Compound	Functional	Remark	Result
a single Cu adatom on Cu(100) with Pd in a quarter of its top layer	GGA-PBEsol	not checked against measurements; the added element's arrangement is assumed	adatom migration barrier for hopping in the most favorable direction 0.635 eV; exchange-mechanism migration barrier of the adatom at the surface 0.956 eV
Mo/Ru(0001) (single adatom, 3% biaxial tensile strain)	r2SCAN+rVV10	not checked against measurements	adatom migration barrier for hopping in the most favorable direction 0.546 eV
single Ru adatom on the Mo_0.75Ti_0.25 top layer of Mo(110)	GGA-PBEsol	not checked against measurements; the added element's arrangement is assumed	adatom migration barrier for hopping in the most favorable direction 0.842 eV
one Ru adatom on the Ta(110) surface biaxially compressed by 1.5%	r2SCAN+rVV10	not checked against measurements	adatom migration barrier for hopping in the most favorable direction 0.647 eV
Rh/W(211) (single adatom)	r2SCAN+rVV10	this method missed its lab check on barriers; the program warned about an electronic state; the slab's magnetism may be an artefact	adatom migration barrier for hopping in the most favorable direction 0.540 eV; activation energy for surface diffusion by hopping, second-lowest-barrier direction 1.515 eV; exchange-mechanism migration barrier of the adatom at the surface 2.036 eV